Simulation summary

We ran r²SCAN+rVV10 on the etch step (*Si)2Si(OH)2 + H2O(g) → (*Si)Si(OH)3 + *SiH (H2O breaking the Si-Si back bond; once the site has reacted with 1 H2O) on Si(111) surface with each topmost Si atom bonded to one H atom (simulation cell of 1.15 nm²) and found that its Δμ_z per cell (TS − initial surface, z pointing out of the surface) is -0.10 e Å, its partial atomic charge (Hirshfeld) of the reacting O in the transition structure is -0.12 e, its partial atomic charge (Hirshfeld) of the reacting H in the transition structure is 0.09 e and its μ_⊥(products adsorbed) − μ_⊥(initial surface) per cell, positive toward the vacuum is -0.05 e Å.
When the reaction [C4H9S]* + Zr(NMe2)4 → NMe2* + [C4H9S]Zr(NMe2)3 (Zr(NMe2)4 = tetrakis(dimethylamido)zirconium) at a full inhibitor layer of butanethiol (bound by BuSH → C4H9S* + ½ H2; 6.1 per nm²), less one molecule per cell, on bare Cu(111) (1.48 nm² cell) is calculated with rev-vdW-DF2//r²SCAN+rVV10 (remark: not checked against measurements; a higher saddle may lie on the way; a surface atom is drawn up, over an unknown barrier; an inhibitor lifts off the surface, over an unknown barrier; from a constrained structure, not a true saddle; the true top may be higher), the apparent barrier (transition state vs. separated reactants) is 2.16 eV and the barrier height measured from the adsorbed state is 2.70 eV.
When a Ga atom (with a share of the trapped electrons; neighbours O at 1.87, 1.89 and 1.94 Å; nearest metal In at 2.65 Å; 4.68 Å from the defect) at interstitial H (charge -1; as a hydroxyl; nearest metals Ga at 2.3 Å, In at 2.5 Å, In at 2.7 Å, In at 2.9 Å and Zn at 3.2 Å) in amorphous In-Ga-Zn oxide (In:Ga:Zn = 2:2:1) is calculated with LAK on r²SCAN geometries (remark: such values missed their lab check; a learned potential made the glass; metals trap two of the electrons, and in HSE06 such forms are almost never as stable as charge +1), the ⁷¹Ga quadrupolar coupling constant C_Q is -18.2 MHz and the η (EFG) is 0.69.
When an oxygen divacancy in beta-gallium(III) oxide (space group C2/m, No. 12) (on O bonded to 3 Ga at 1.91 Å on average and O bonded to 4 Ga at 2.01 Å on average, magnetization 1 μB per cell at charge +3 and 0 μB per cell at charge +2, not the lowest-energy form at charge +2) is calculated with HSE06 hybrid DFT (remark: one charge is never the lowest (negative U); the pair isn't bound at some charges; such barriers missed their lab check, and real ones can be far lower), the classical e⁻ capture barrier (CCD curve crossing, q_initial = +3) is 0.52 eV and the Marcus activation energy for electron capture by the defect in charge state +3 is 0.24 eV.